Calculated properties

When Mg₂ScTaO₆ (R3) is calculated with r2SCAN+U, the net magnetic moment is 0.0 μB/atom.
We ran r2SCAN+U on AlTiBO5 (Pnnm) and found that its shear modulus is 80 GPa and its Young's modulus is 209 GPa.
We ran r2SCAN+U on CuCoO₂ (P6₃/mmc) (treated as non-magnetic) and found that its formation energy is -1.1 eV/atom.
We ran r2SCAN+U on Cr4O5S (P321) and found that its volume is 11 Å³/atom.
We ran harmonic phonons (r2SCAN+U, with PBEsol+U's Born charges) on orthorhombic Li₃CrF₆ and found that its lowest optical phonon at Γ (negative if imaginary) by r2SCAN+U is 76 cm⁻¹, its highest phonon at Γ without the LO shift by r2SCAN+U is 641 cm⁻¹, its lowest phonon among the waves that double the cell (negative if imaginary) by r2SCAN+U is 51 cm⁻¹, its most imaginary phonon (negative, or 0 if there is none) by r2SCAN+U is 0 cm⁻¹, its top of the phonon spectrum by r2SCAN+U is 667 cm⁻¹ and its mean phonon frequency by r2SCAN+U is 327 cm⁻¹.
We ran r2SCAN+rVV10 on Ba₃Sn₂O₅S₂ (I4/mmm) and found that its density-of-states mass of the electrons is 0.25 mₑ, its density-of-states mass of the holes is 4.88 mₑ, its electrons' least distance to the next band, among the states near their edge is 2.11 eV, its electron mass in the lightest direction is 0.18 mₑ, its electron mass in the heaviest direction is 0.30 mₑ and its distance from the electrons' edge to the other spin's is 0.00 eV.
When TlAlF₆ (Fm-3m) is calculated with HSE06 (remark: or more), the least vertical distance from the electrons' band to the next, near its edge, in HSE06 is 3 eV and the least vertical distance from the electrons' band to the next, near its edge, in HSE06, up to 5 eV is 5.00 eV.
When LiY₂MgSn₂Bi₂ (P-4m2) is calculated with r2SCAN+rVV10, the density is 6.97 g/cm³, the energy above competing phases is 56 meV/atom, the cohesive energy is 3.70 eV/atom and the states at Fermi level is 0.20 per eV per atom.